Compound & Symmetry & Theory & Remark & Result \\
\hline
BaCu$_2$Al & R$\bar{3}$m, no. 166 & PET-MAD-S 1.6 (machine-learned potential) & - & energy of formation -0.2 eV/atom \\
InAl3As2Sb2 & R3m & GGA-PBEsol & without LO-TO splitting & top optical phonon 359 cm-1 \\
MnHfCl$_6$ & R$\bar{3}$, no. 148 & r²SCAN & without LO-TO splitting & top optical phonon 345 cm-1 \\
ScCuZnAl & F$\bar{4}$3m, no. 216 & GGA-PBEsol & - & elastic constant C44 76.51 GPa; Drude plasma energy (mean over directions) 5.763 eV; resistivity times mean free path, ρλ (mean over directions) 11.93 10⁻¹⁶ Ω m²; Poisson's ratio (Hill average) 0.290; longitudinal speed of sound in a polycrystal 5.643 km/s; transverse speed of sound in a polycrystal 3.070 km/s \\